Computed values

elementary step *BI → *B + *I on Cu(111) / rev-vdW-DF2 / B-I distance in the transition state (breaking bond): 2.84 Å / magnitude of the transition state's imaginary frequency (rigid slab): 34 cm-1 / net Bader charge on the adsorbate in the transition state: -0.23 e / zero-point correction to the forward barrier: -0.01 eV